When cobalt pyroborate (Co2B2O5) [P-1, no. 2] (300 K) is calculated with r2SCAN+U, the cubic anharmonicity of the forces at classical thermal amplitudes as a percentage of the harmonic term is 13, the percentage contribution of four-phonon processes to the scattering of heat-carrying phonons is 9 and the percentage contribution of tunneling to thermal conductivity is 7.
We ran r2SCAN on SrLaMgTaO6 [Pc, no. 7] (300 K) and found that its cubic anharmonicity of the forces at classical thermal amplitudes as a percentage of the harmonic term is 14, its percentage contribution of four-phonon processes to the scattering of heat-carrying phonons is 6 and its percentage contribution of tunneling to thermal conductivity is 14.